First-principles data

Calculations on Pt5Ag3Mn in Imm2 with DFT-r2SCAN (remark: doubtful: it includes the strain energy of another functional's geometry) yield an energy relative to the composition-weighted average of MnPt8 and MnAg8 in their I4/mmm forms of 16.34 meV per atom.